First-principles data

B2GP-PLYP-D3(BJ)//ωB97X-D3(BJ) predicts that the gas-phase dissociative ionization e⁻ + SbBr → Sb⁺ + Br + 2 e⁻ (remark: not checked against measurements; an atom's spin-orbit lowering may be too small) has a thermochemical reaction threshold ΔE(0 K) of 11.22 eV.
DFT-PBEsol gives alpha-ThSi2-type lanthanum disilicide [I4₁/amd] (crystal structure from r2SCAN) a ⟨vF⟩ of 6.68 ×10⁵ m/s.
DFT-PBEsol gives pseudomorphic Ru on Ag(111) (remark: the same calculation in r2SCAN+rVV10 missed its lab check on wetting) a ΔE per atom for adding monolayer 1 from unstrained bulk metal (< 0 for wetting) of 1.91 eV, a formation energy per atom of monolayer 2 relative to the unstrained bulk metal of -0.30 eV, a formation energy per atom of monolayer 3 relative to the unstrained bulk metal of 0.20 eV, a first-monolayer wetting energy per unit area relative to the bulk metal (negative = wetting) of 4.30 J/m², a per-atom atomization energy of the first adsorbed monolayer, to free atoms and the bare substrate of 5.86 eV and a ΔE_bury per atom (first ML beneath one substrate layer) of -0.48 eV.
rev-vdW-DF2 predicts that P_In in free-standing monolayer InSe (remark: a lower bound, as the guest's own compounds aren't counted; not checked against measurements) has a neutral formation energy, In-rich, with P from black P of 2.12 eV and a neutral formation energy, Se-rich, with P from black P of 1.23 eV.
rev-vdW-DF2 gives CH₃CH(CH₃)NC(CH₃)(O)NCH(CH₃)CH₃* → CH₃CH(CH₃)NC(CH₃)(O)NC(CH₃)CH₃* + H* on Co(0001) (remark: not checked against measurements) a reaction energy E_rxn, non-interacting separate adsorbates of -0.26 eV.
r²SCAN ΔSCF predicts that an O atom (neighbours In at 2.05 Å (which has 5 O), In at 2.09 Å (5 O), In at 2.17 Å (5 O); 2.78 Å from the defect) at an O vacancy (charge +2; the missing O was bonded to 4 In; nearest metals In at 2.1 Å, In at 2.2 Å, In at 2.9 Å, In at 3.0 Å and In at 3.9 Å) in In₂O₃ with an amorphous structure (remark: not checked against measurements; a learned potential made the glass; without the cell's charged background, about 0.2 eV higher per unit of positive charge) has an O 1s binding energy relative to the average for oxygen in the defect-free film of 0.52 eV.
r²SCAN on r²SCAN+rVV10 geometries gives a surface Ru atom (bonded to H and 9 Ru, and to C of the adsorbate; 1.2 Å below the adsorbate-free surface's top heavy atom) beside intact adsorbed RuCp2 on Ru(0001), with a quarter layer of O in hcp hollows (2×2) (coverage 0.99 per nm²) an atoms-in-molecules (AIM) charge on Ru in the ground state of 0.05 e and a Q_Bader of Ru (final state, incl. core-hole charge) of -0.24 e.
r²SCAN on r²SCAN+rVV10 geometries gives a polar o-phase (Pca21) HfO₂ (001) film with 6 layers of metal ions and vacuum on both sides (2 × (2 F in place of one O) on each side of the 26 Å² cell, polar c-axis, sides named by the as-cut polarization direction) (remark: not checked against measurements; the film left that phase as it relaxed, and what it became depends on the search) a slab excess energy over the bulk crystal and isolated HF and H₂O at 0 K, divided by the combined area of both faces of -1.622 J/m², a relative energy (references: monoclinic P21/c bulk, free HF and free H₂O, 0 K) of -380.4 meV per cation and a difference in vacuum energy level, positively poled face minus negatively poled face of 0.00 eV.
DFT-r2SCAN predicts that a Ga atom (bonded to 5 O; to 4 O without the defect; 2.50 Å from the defect) at interstitial H (charge -1; as a hydroxyl; nearest metals Zn at 2.3 Å, Zn at 2.3 Å, Ga at 2.5 Å, Ga at 2.8 Å and In at 3.0 Å) in amorphous phase of In-Ga-Zn-O with 1:1:2 cation stoichiometry (remark: not checked against measurements; a learned potential made the glass; metals trap two of the electrons, and in HSE06 such forms are almost never as stable as charge +1; without the cell's charged background, about 0.2 eV higher per unit of positive charge; with the core hole its sign may differ) has a Ga 1s binding energy shift in the initial-state approximation, relative to the Ga mean in the pristine film of -0.35 eV and an initial-state gallium 1s core-electron binding energy minus that of the same atom without the defect of -0.34 eV.
B3LYP-D4/C-PCM gives the third transition state in the aqueous cleavage of the B-O bond of B(OH)2-OSi(OH)3 (a cluster model of borosilicate glass) by H2F3⁻ (3 further explicit waters, etchant at 1 mol/L, associative path; at this point: B-O breaks) a B-O bond distance (bond to the leaving group) of 1.939 angstrom and a magnitude of the imaginary wavenumber of 188 cm^-1.
RPBE-D3//r²SCAN+rVV10 gives bare m-ZrO₂(1̄11) with adsorbed HfCl₄ (molecular adsorption, coverage 0.75 nm⁻²) (remark: not checked against measurements; partly dissociated, with a bond stretched by over 18%) an E_ads (negative for stable adsorption) of -2.45 eV.
ωB97M-V//ωB97X-D3(BJ) predicts that gaseous Si(NC4H8) (name: (pyrrolidino)silicon) has an E(cation, optimized) − E(cation, neutral geometry) of -0.11 eV.
DFT-r2SCAN gives SnO2 (P42/mnm) with Si on 2.08% of the Sn sites (5.7×10²⁰ cm⁻³) (periodic array of neutral dopants, at the undoped r2SCAN lattice, site symmetry mmm) (remark: not checked against measurements) a mean NN distance dNN of Si of 1.855 angstrom, a shortest Si nearest-neighbor distance of 1.840 angstrom, a maximum Si–ligand bond length of 1.886 angstrom, a Si off-center displacement of 0.00 angstrom and an average first-shell distance around the replaced atom in the undoped lattice of 2.064 angstrom.
DFT-HSE06 gives interstitial O in amorphous InGaZnO4 (cooled at 270 K/ps) (mean over sites, Fermi level at the conduction band minimum, against ½O2) (remark: a learned potential made the glass; not checked against measurements, and a related check on crystals missed) a charged-state formation energy (q = 0) of 0.91 eV and a charged-state formation energy (q = -2) of -1.18 eV.
r²SCAN-D4//ωB97X-D3(BJ) predicts that gaseous MoOCl(OiPr) (name: chloro(isopropoxo)oxomolybdenum) (remark: not checked against measurements) has a vertical IP of 8.09 eV, an adiabatic IE of 7.71 eV, a vertical EA of 1.17 eV, an adiabatic EA of 1.34 eV and a vertical detachment energy of the anion of 1.46 eV.
PBEsol + non-self-consistent spin-orbit coupling on rescaled r²SCAN geometries predicts that a free-standing 1.06 nm thick (110) film of IrAl [Pm-3m] (5 atomic layers, with 7.9 F atoms/nm² adsorbed in an ordered layer on the top face, 300 K, current along [001]) (remark: not checked against measurements) has a ballistic Landauer conductance per width of 9.17 G₀/nm, a ballistic conductance per unit cross-sectional area of 0.672 ×10¹⁵ S/m², a conductance per unit cross section relative to bulk in the ballistic limit of 2.06, a conductivity relative to bulk at the same constant relaxation time of 1.90 and a ballistic conductance relative to the clean film along the same crystal direction of 0.902.